First-principles data

B4DyMo(010) (Pbam, orthorhombic), film 11.6 angstroms in thickness by PBEsol+U+SOC → net magnetization 0.8 μ_B/atom
Ga2LaSc (P4/mmm, tetragonal), neutral La-on-Ga antisite (La_Ga), 32-atom supercell by HSE06 hybrid DFT → DOS near EF (about ±0.4 eV) 0.528 states/eV per atom
FeLa2LiO6 (R-3, rhombohedral), Fe-site P (P_Fe), 1-in-4 replacement by DFT (PBEsol) (remark: not the ground state) → total spin moment per cell 9 Bohr magnetons, largest single-site spin moment (m_max) 2.224 Bohr magnetons
D019 Co3W, W-site Al (Al_W), 1-in-6 replacement by DFT (PBEsol) → DOS near EF (about ±0.4 eV) 0.976 states/eV per atom, total spin moment per cell 0.000 Bohr magnetons, largest single-site spin moment (m_max) 0.000 Bohr magnetons